According to r2SCAN, a Si dangling bond (backed by two Si and one O) with added F near the interface of Al-doped HfO2/SiO2 on Si(001) (0.6 Å deep in Si, interface 1, top SiO2/Si(001) interface) (remark: one site in one model; the site was built around H, so may be tight; a lower structure may be missing; not checked against measurements) has a binding energy E_b (> 0 if bound) with respect to the F interstitial 6.6 Å deep in Si, for E_F at the Si VBM of 3.03 eV, a binding energy E_b vs. F_i located 6.6 Å into the Si (E_F at mid-gap of Si, positive = bound) of 3.49 eV and an E_b (relative to F_i at 6.6 Å depth in Si, E_F = E_C of Si, positive if bound) of 3.53 eV.